DFT results

Within r2SCAN+rVV10, C7H6O4S3 (P21/c) is found to have a distance between the nearest carbon and hydrogen atoms of 1.08 Å, a distance between the nearest carbon and oxygen atoms of 1.21 Å, a nearest-neighbour C–C distance of 1.36 Å and a distance between the nearest carbon and sulfur atoms of 1.64 Å.

monoclinic AgAsSe3F6 (C2/m, no. 12) was studied in r2SCAN+rVV10, where its distance between the nearest arsenic and fluorine atoms equals 1.73 Å, its nearest-neighbour Se–Se distance equals 2.34 Å and its distance between the nearest silver and selenium atoms equals 2.63 Å.

Within r²SCAN, Ca2AuGa (Amm2) is found to have a distance between the nearest gold and gallium atoms of 2.67 Å, a distance between the nearest calcium and gold atoms of 3.10 Å and a distance between the nearest calcium and gallium atoms of 3.10 Å.

tetragonal LiPr2AgO2Se2 (P-4m2, no. 115) was studied in r²SCAN, where its distance between the nearest praseodymium and oxygen atoms equals 2.37 Å, its distance between the nearest silver and selenium atoms equals 2.67 Å and its distance between the nearest lithium and selenium atoms equals 2.67 Å.

Within r²SCAN, Hf4MnIr3 (I4/mmm) is found to have a distance between the nearest hafnium and iridium atoms of 2.74 Å and a distance between the nearest hafnium and manganese atoms of 2.79 Å.

Within r²SCAN, orthorhombic AgGa (Pnma, no. 62) is found to have a distance between the nearest silver and gallium atoms of 2.72 Å.

rhombohedral W2Mn3Co (R-3m, no. 166) was studied in r²SCAN, where its nearest-neighbour Mn–Mn distance equals 2.38 Å, its distance between the nearest manganese and cobalt atoms equals 2.39 Å and its distance between the nearest tungsten and cobalt atoms equals 2.79 Å.

triclinic MgZn6V12O24 (P1, no. 1) was studied in r2SCAN+U, where its distance between the nearest zinc and oxygen atoms equals 1.85 Å, its distance between the nearest magnesium and oxygen atoms equals 1.86 Å and its distance between the nearest vanadium and oxygen atoms equals 1.97 Å.

triclinic Sc(SeO3)(OH) (P-1, no. 2) was studied in r²SCAN, where its distance between the nearest hydrogen and oxygen atoms equals 0.97 Å, its distance between the nearest selenium and oxygen atoms equals 1.67 Å and its distance between the nearest scandium and oxygen atoms equals 2.05 Å.

Within r²SCAN, SrCu4Sb2 (R-3m) is found to have a nearest-neighbour Cu–Cu distance of 2.60 Å, a distance between the nearest copper and antimony atoms of 2.60 Å and a distance between the nearest strontium and antimony atoms of 3.31 Å.

Within r2SCAN+rVV10, triclinic C22H42Si2 (P-1, no. 2) is found to have a distance between the nearest carbon and hydrogen atoms of 1.09 Å, a nearest-neighbour C–C distance of 1.22 Å and a distance between the nearest silicon and carbon atoms of 1.84 Å.

RbAgThS3 (Cmcm) was studied in r2SCAN+rVV10, where its distance between the nearest silver and sulfur atoms equals 2.50 Å, its distance between the nearest thorium and sulfur atoms equals 2.81 Å and its distance between the nearest rubidium and sulfur atoms equals 3.32 Å.